DFT results

Compound & Space group & Case & Functional & Remark & Result \\
\hline
LiBaGaF6 & P312 & neutral H interstitial (H_i), 27-atom supercell & PBEsol & - & total spin magnetic moment of the cell 1 Bohr magnetons; max. atomic spin moment ms 0.737 Bohr magnetons \\
Pb2WMoO8 & C2 & Ga at the Pb position (GaPb) (site 1 of 2), 1 in every 4 substituted & PBE & - & total spin magnetic moment of the cell 1 Bohr magnetons; max. atomic spin moment ms 0.409 Bohr magnetons \\
M'-YTaO4 & P2/c & neutral H interstitial (H_i), 24-atom supercell & PBE & - & total spin magnetic moment of the cell 1 Bohr magnetons \\
HfZrSnSe6 & P3m1 & Sc substituting for Zr, 1 in 4 & PBE+D3(BJ) & doubtful & total spin magnetic moment of the cell 0.214 Bohr magnetons; max. atomic spin moment ms 0.011 Bohr magnetons \\
ordered Si0.3Ge0.7 & R3m & neutral Si interstitial (Si_i), 40-atom supercell & PBE & doubtful & total spin magnetic moment of the cell 0.222 Bohr magnetons; max. atomic spin moment ms 0.035 Bohr magnetons \\
wurtzite AlN & - & neutral missing Al atom (VAl), 36-atom supercell & LDA & - & total spin magnetic moment of the cell 3 Bohr magnetons; max. atomic spin moment ms 0.401 Bohr magnetons \\
KLiTa2O6 & R3 & neutral missing O atom (VO) (4-fold site), 30-atom supercell & r2SCAN & doubtful: the moment doesn't fit the electron count, so bands are partly filled on this k-mesh & total spin magnetic moment of the cell 1.049 Bohr magnetons; max. atomic spin moment ms 0.058 Bohr magnetons \\
ordered WS0.25Se1.75 & P3m1 & Ga at the W position (GaW) (site 1 of 4), 1 in every 12 substituted & PBE & doubtful & total spin magnetic moment of the cell 0.000 Bohr magnetons; max. atomic spin moment ms 0.000 Bohr magnetons \\
In6P3As2Sb & P-4m2 & neutral In on the As site (InAs), 24-atom supercell & PBEsol & doubtful & total spin magnetic moment of the cell 0.294 Bohr magnetons; max. atomic spin moment ms 0.042 Bohr magnetons \\
SnPtS2Te2 & Cm & Br at the Te position (BrTe) (site 3 of 3), 1 in every 8 substituted & PBE0 & doubtful & total spin magnetic moment of the cell 0.002 Bohr magnetons; max. atomic spin moment ms 0.001 Bohr magnetons \\
ordered ZnS0.5Se0.5 & C222 & neutral missing Zn atom (VZn), 32-atom supercell under +0.75% (110) biaxial strain ({100} of the parent cubic lattice) & PBE & doubtful: the moment doesn't fit the electron count, so bands are partly filled on this k-mesh & total spin magnetic moment of the cell 0.888 Bohr magnetons; max. atomic spin moment ms 0.108 Bohr magnetons \\
ordered Hf0.5Ti0.5O2 & Pmc2_1 & neutral missing Ti atom (VTi), 24-atom supercell & r2SCAN & - & total spin magnetic moment of the cell 4 Bohr magnetons; max. atomic spin moment ms 0.744 Bohr magnetons \\
orthorhombic BaTiO3 & - & neutral missing Ba atom (VBa), biaxial ε∥ = +2.4% on (001), 30 atoms/cell & r2SCAN & doubtful & total spin magnetic moment of the cell 2 Bohr magnetons; max. atomic spin moment ms 0.175 Bohr magnetons \\
Na3VO4 & I-42m & Ti substituting for V, 1 in 4 & PBE & - & total spin magnetic moment of the cell 1 Bohr magnetons; max. atomic spin moment ms 0.193 Bohr magnetons \\
HfSiO4 & F-43m & In at the Si position (InSi), 1 in every 4 substituted & PBEsol & - & total spin magnetic moment of the cell 1 Bohr magnetons; max. atomic spin moment ms 0.084 Bohr magnetons \\
SiO2 & Ima2 & N at the O position (NO) (site 3 of 3), 12.5% N doping & PBE & - & total spin magnetic moment of the cell 1 Bohr magnetons; max. atomic spin moment ms 0.278 Bohr magnetons \\